[r2SCAN+rVV10] Ge(100)(2×1) with 0.5 ML OH and 0.5 ML H paired on each dimer, with OH confined to one side of the row, surface Ge atom (bonded to 3 Ge, and to I of the adsorbate; 1.7 Å below the adsorbate-free surface's top heavy atom) beside reacted SiH2I2 (split into H3IO2Si (with H2O2 from the slab, with no bond to the surface), H (on Ge) and I (on Ge)), 0.78 nm⁻² coverage (remark: other products may be lower): minimum bond distance r_min(Ge–Ge) = 2.45 Å, longest Ge–Ge bond = 2.51 Å, Ge–I(ads) bond length = 2.59 Å